Calculated properties

amorphous GeS2, reaction S-S + HCl → S-Cl + H-S of one molecule with one S-S bond, at one 2.06 Å bond picked for a low product, with the attacked S bonded to 1 S and 1 Ge, and the leaving S to 1 S and 1 Ge at an angle of 114° to the bond, in the product; r2SCAN+rVV10 (remark: a learned potential made the glass); Bader charge of the attacked S: -0.09 e; Bader charge of the leaving S: -0.37 e; Bader charge of the molecule's Cl: -0.25 e; Bader charge of the transferred H: 0.05 e